Calculated properties

We ran DFT (PBEsol) on SnSc4O2Se (P-6m2) and found that its DOS near EF (about ±0.2 eV) is 0.397 states/eV per atom, its Hill shear modulus is 73.80 GPa, its Hill-averaged Young's modulus is 183.5 GPa, its elastic stiffness constant C11 is 202.0 GPa, its elastic stiffness constant C12 is 71.25 GPa and its elastic stiffness constant C13 is 76.67 GPa.